Simulation summary

Compound; System; Method; Largest C-In-N angle [degrees]
gaseous InMe3(NMe3)⁺; doublet, cation of: trimethyl(trimethylamine)indium; ωB97X-D3(BJ); 103